Calculated properties

According to r²SCAN, the Co 2p core level of D03 FeCo3 (reference: CoTe2, in space group 164) has a binding energy with respect to E_F of 778.68 eV, a XPS chemical shift of 0.62 eV, an initial-state component of the XPS chemical shift of 1.27 eV and a final-state contribution to the CLS of -0.65 eV.
At the r²SCAN level, MgHgSi2P4 (I-4) shows a 1D u_rms(Mg) at 0 K of 0.060 Å, a 1D u_rms(Hg) at 0 K of 0.040 Å, a 1D u_rms(Si) at 0 K of 0.048 Å and a 1D u_rms(P) at 0 K of 0.049 Å.
According to r²SCAN, RbCrUO6(OH)·H2O (P21/c) has a root-mean-square displacement of rubidium atoms along a at 298 K of 0.184 Å, a √⟨u_b²⟩ of Rb at 298 K of 0.193 Å, an rms vibrational amplitude of rubidium in the c direction at 298 K of 0.179 Å, a root-mean-square displacement of chromium atoms along a at 298 K of 0.140 Å, a √⟨u_b²⟩ of Cr at 298 K of 0.114 Å and an rms vibrational amplitude of chromium in the c direction at 298 K of 0.106 Å.
At the r²SCAN level, MnCu3 (Pm-3m) (temperature: 300 K) shows a cubic anharmonicity of the forces at classical thermal amplitudes as a percentage of the harmonic term of 18, a 4ph percentage of the scattering rate of heat-carrying modes of 14 and a coherences' conductivity κ_C as a percentage of total lattice thermal conductivity of 3.
At the r²SCAN level, wurtzstannite Cu2CdGeS4 shows a Cu phonon band center of 114 cm⁻¹, a Cd phonon band center of 97 cm⁻¹, a Ge phonon band center of 204 cm⁻¹ and a S phonon band center of 268 cm⁻¹.
According to HSE06 with spin–orbit coupling, electrons in Ru2VGa (Fm-3m) has a Seebeck coefficient at 900 K and a carrier concentration of 1e+18 cm⁻³ of 14 uV/K, a Seebeck coefficient at 900 K and a carrier concentration of 1e+19 cm⁻³ of 5 uV/K, a Seebeck coefficient at 900 K and a carrier concentration of 1e+20 cm⁻³ of -72 uV/K and a Seebeck coefficient at 900 K and a carrier concentration of 1e+21 cm⁻³ of -100 uV/K.
According to HSE06 with spin–orbit coupling, electrons in beta-AuSe (C2/m) has a Seebeck coefficient at 300 K and a carrier concentration of 1e+18 cm⁻³ of -266 uV/K, a Seebeck coefficient at 300 K and a carrier concentration of 1e+19 cm⁻³ of -230 uV/K and a Seebeck coefficient at 300 K and a carrier concentration of 1e+20 cm⁻³ of -76 uV/K.
According to r²SCAN, Mg2OSe (Pmmn) has a vibrational Helmholtz free energy at 50 K of 52 meV atom⁻¹, a vibrational Helmholtz free energy at 100 K of 50 meV atom⁻¹, a vibrational Helmholtz free energy at 200 K of 39 meV atom⁻¹, a vibrational Helmholtz free energy at 298 K of 19 meV atom⁻¹, a vibrational Helmholtz free energy at 600 K of -81 meV atom⁻¹ and a vibrational Helmholtz free energy at 1000 K of -272 meV atom⁻¹.
According to HSE06 with spin–orbit coupling, chalcopyrite ZnSiSb2 has an intrinsic a-axis conductivity normalised by the relaxation time τ at 600 K of 0.00031 ×10¹⁸ per Ω m s, an intrinsic a-axis conductivity normalised by the relaxation time τ at 900 K of 0.018 ×10¹⁸ per Ω m s, an intrinsic c-axis conductivity per unit relaxation time (σ_c/τ) at T = 600 K of 0.00034 ×10¹⁸ per Ω m s and an intrinsic c-axis conductivity per unit relaxation time (σ_c/τ) at T = 900 K of 0.019 ×10¹⁸ per Ω m s.
At the r²SCAN level, ullmannite-type PdSbTe shows a temperature coefficient of resistance (TCR) at 300 K of 0.35 % per K, a 77 K resistivity of 5.6 μΩ·cm, a ρ_wire (8 nm, 300 K, best of three axes) of 62 μΩ·cm, a current-weighted carrier mean free path ℓ (300 K) of 8.0 nm, a Drude lifetime τ_D at T = 300 K of 12 fs and a Wiedemann–Franz estimate of κ_e at T = 300 K of 25 W/(m·K).
According to r²SCAN and r²SCAN+rVV10, In2SeS (P3m1) has an optical dielectric constant of 6.40, a vibrational part of the static dielectric constant of 3.20, a n of 2.53, a n_max − n_min of 0.256, a sub-bandgap reflectance of 0.188 and an electronic dipole polarizability of 19.8 Å³ per formula unit.
At the r²SCAN level, Sm3ReO7 (Amm2) shows a 1D u_rms(Sm) at 0 K of 0.032 Å, a 1D u_rms(Re) at 0 K of 0.026 Å and a 1D u_rms(O) at 0 K of 0.058 Å.
According to r²SCAN, PrRhO3 (Pnma) (temperature: 300 K) has a κ_L along a of 7.7 W/(m·K), a lattice thermal conductivity κ_l in the b direction of 6.8 W/(m·K) and a κ_ph ∥ c of 7.3 W/(m·K).
At the r²SCAN level, RuSeS (P213) (temperature: 600 K) shows a frequency below which phonons contribute 50% of κ_L of 92 cm⁻¹ and a frequency below which phonons contribute 90% of κ_L of 163 cm⁻¹.
According to r²SCAN, ordered ZnSe0.8S0.2 (P3m1) has an atomic volume of 22 A^3/atom.
At the PBEsol with spin–orbit coupling level, Rb2Au3 (Immm) shows a transition temperature T_c calculated with μ* set to 0.10 of 0.00 K and a transition temperature T_c calculated with μ* set to 0.16 of 0.00 K.
According to r²SCAN, inverse perovskite Sc3InN (temperature: 600 K) (remark: metallic, and in good metals electrons carry most of the heat; by r2SCAN, their part is 34 W/(m K) at 300 K; the lattice part leaves out scattering by electrons, so may be too high) has a κ_ph of 7.5 W/(m·K), an isotope-pure lattice thermal conductivity (LTC) of 7.5 W/(m·K), a lattice thermal conductivity at a crystallite size of 100 nm of 5.5 W/(m·K), a thermal diffusivity due to phonons of 3.3 mm²/s, a volumetric specific heat at constant volume of 2.26 MJ/(m³ K) and a heat-capacity-weighted anharmonic phonon linewidth as a percentage of frequency of 1.5.
According to r²SCAN, Sr6AlIr2O12 (C2/m) (temperature: 600 K) has a median phonon MFP for thermal transport of 16 nm, a median heat-carrier speed of 3.1 km s⁻¹ and a κ-weighted median phonon relaxation time of 4.1 ps.
According to HSE06, Mo3Te2Se4 (P-6m2) has an optical dielectric constant of 13.1, a n of 3.62, a n_max − n_min of 1.604, a sub-bandgap reflectance of 0.321 and an electronic dipole polarizability of 39.4 Å³ per formula unit.
At the r²SCAN level, ordered Cd0.2Zn0.8Se (I-4m2) shows a n (E ⊥ c) of 2.541 and a n (E ∥ c) of 2.550.
At the r²SCAN+U level, La2AlVO6 (P21/c) shows a root-mean-square displacement of lanthanum atoms along a at 298 K of 0.067 Å, a √⟨u_b²⟩ of La at 298 K of 0.072 Å, an rms vibrational amplitude of lanthanum in the c direction at 298 K of 0.069 Å, a root-mean-square displacement of aluminum atoms along a at 298 K of 0.057 Å, a √⟨u_b²⟩ of Al at 298 K of 0.057 Å and an rms vibrational amplitude of aluminum in the c direction at 298 K of 0.058 Å.
According to r²SCAN, Dy2CuB8O16 (P21/c) has a root-mean-square displacement of dysprosium atoms along a at 298 K of 0.055 Å, a √⟨u_b²⟩ of Dy at 298 K of 0.072 Å, an rms vibrational amplitude of dysprosium in the c direction at 298 K of 0.072 Å, a root-mean-square displacement of copper atoms along a at 298 K of 0.062 Å, a √⟨u_b²⟩ of Cu at 298 K of 0.064 Å and an rms vibrational amplitude of copper in the c direction at 298 K of 0.096 Å.
According to r²SCAN with spin–orbit coupling, hole carriers in ordered W0.5Mo0.5S2 (Cmm2) (remark: The undoped crystal's own electrons and holes change the coefficient by 10 μV/K or more up to 10¹⁸ per cm³ at 900 K, and the second set's often at heavier doping and lower temperature too. Those values hang on the gap, and on giving electrons and holes the same relaxation time. r2SCAN usually makes a gap too narrow. HSE06 gives these bands a gap of 1.49 eV) has a peak τ-scaled power factor σS²/τ at 900 K under the constraint abs(S) ≥ 100 μV K⁻¹ of 21 ×10¹⁰ W/(m K² s).
According to r²SCAN, Bi2O3 (R-3c) (remark: has imaginary modes; without LO-TO splitting) has a top zone-centre optical mode of 534 cm⁻¹.